With transition-state theory on RPBE with PBEsol's prefactor, we obtain for a silicon adatom on ruthenium (10-10) (remark: the same calculation in r2SCAN+rVV10 missed its lab check on barriers; the program warned about an electronic state; the slab's magnetism may be an artefact) a rate per path of hopping in the second easiest direction (25 °C) of 2.3e-07 s⁻¹, a rate per path of hopping in the second easiest direction (100 °C) of 0.0017 s⁻¹, a rate per path of hopping in the second easiest direction (250 °C) of 45 s⁻¹ and a rate per path of hopping in the second easiest direction (400 °C) of 13000 s⁻¹.
With transition-state theory on PBEsol with r2SCAN+rVV10's prefactor, we obtain for an individual F atom on an uncovered InP(110) substrate (remark: the same calculation in r2SCAN+rVV10 missed its lab check on barriers) a rate per path of hopping in the second easiest direction (25 °C) of 16 s⁻¹, a rate per path of hopping in the second easiest direction (100 °C) of 2900 s⁻¹, a rate per path of hopping in the second easiest direction (250 °C) of 1.1e+06 s⁻¹ and a rate per path of hopping in the second easiest direction (400 °C) of 3.1e+07 s⁻¹.
With transition-state theory on PBEsol with r2SCAN+rVV10's prefactor, we obtain for Mg single adatom on wurtzite-structure ZnO (10-10), no adsorbates (remark: the same calculation in r2SCAN+rVV10 missed its lab check on barriers; the adatom is metastable, as it's lower once it enters or rearranges the surface) a rate per path of hopping in the second easiest direction (25 °C) of 1.1e-09 s⁻¹, a rate per path of hopping in the second easiest direction (100 °C) of 3.9e-05 s⁻¹, a rate per path of hopping in the second easiest direction (250 °C) of 6.3 s⁻¹ and a rate per path of hopping in the second easiest direction (400 °C) of 4900 s⁻¹.
With transition-state theory on r2SCAN+rVV10 with PBEsol's prefactor, we obtain for a silicon adatom on rhodium (110) (remark: this method missed its lab check on barriers; the slab's magnetism may be an artefact) a rate per path of hopping in the second easiest direction (25 °C) of 6.5e-12 s⁻¹, a rate per path of hopping in the second easiest direction (100 °C) of 3.9e-07 s⁻¹, a rate per path of hopping in the second easiest direction (250 °C) of 0.11 s⁻¹ and a rate per path of hopping in the second easiest direction (400 °C) of 110 s⁻¹.
With transition-state theory on r2SCAN+rVV10 with PBEsol's prefactor, we obtain for a gold adatom on iridium (110) (remark: this method missed its lab check on barriers; the program warned about an electronic state; the slab's magnetism may be an artefact) a rate per path of hopping in the second easiest direction (25 °C) of 8.8e-05 s⁻¹, a rate per path of hopping in the second easiest direction (100 °C) of 0.18 s⁻¹, a rate per path of hopping in the second easiest direction (250 °C) of 1000 s⁻¹ and a rate per path of hopping in the second easiest direction (400 °C) of 130000 s⁻¹.
With transition-state theory on PBEsol with r2SCAN+rVV10's prefactor, we obtain for a single Bi adatom on bare GaAs(110) (remark: the same calculation in r2SCAN+rVV10 missed its lab check on barriers) a rate per path of hopping in the second easiest direction (25 °C) of 1.7e-07 s⁻¹, a rate per path of hopping in the second easiest direction (100 °C) of 0.0012 s⁻¹, a rate per path of hopping in the second easiest direction (250 °C) of 30 s⁻¹ and a rate per path of hopping in the second easiest direction (400 °C) of 8100 s⁻¹.
With transition-state theory on r2SCAN+rVV10, we obtain for a niobium adatom on copper (110) (remark: this method missed its lab check on barriers; the adatom is metastable, as it's lower once it enters or rearranges the surface; functionals disagree on its spin) a rate per path of hopping in the second easiest direction (25 °C) of 1.5e-17 s⁻¹, a rate per path of hopping in the second easiest direction (100 °C) of 1.2e-11 s⁻¹, a rate per path of hopping in the second easiest direction (250 °C) of 6.6e-05 s⁻¹ and a rate per path of hopping in the second easiest direction (400 °C) of 0.36 s⁻¹.
With transition-state theory on r2SCAN+rVV10 with PBEsol's prefactor, we obtain for a single Bi adatom on W(211) (remark: this method missed its lab check on barriers; the program warned about an electronic state; the slab's magnetism may be an artefact) a rate per path of hopping in the second easiest direction (25 °C) of 4.5e-11 s⁻¹, a rate per path of hopping in the second easiest direction (100 °C) of 1.4e-06 s⁻¹, a rate per path of hopping in the second easiest direction (250 °C) of 0.20 s⁻¹ and a rate per path of hopping in the second easiest direction (400 °C) of 140 s⁻¹.
Calculations on an adsorbed Cr monomer on clean NiSi(010) (Miller indices referred to the Pnma cell with shortest edge b) with transition-state theory on RPBE with r2SCAN+rVV10's prefactor (remark: the same calculation in r2SCAN+rVV10 missed its lab check on barriers; the adatom is metastable, as it's lower once it enters or rearranges the surface; the thin slab distorts; the surface is metastable, as it has a lower form) yield a rate per path of hopping in the second easiest direction (25 °C) of 1e-11 s⁻¹, a rate per path of hopping in the second easiest direction (100 °C) of 6.4e-07 s⁻¹, a rate per path of hopping in the second easiest direction (250 °C) of 0.19 s⁻¹ and a rate per path of hopping in the second easiest direction (400 °C) of 210 s⁻¹.